With DFT (r2SCAN), we obtain for ordered Hf2In0.5Ga0.5 (No. 12) a volume of 21 Å³ per atom.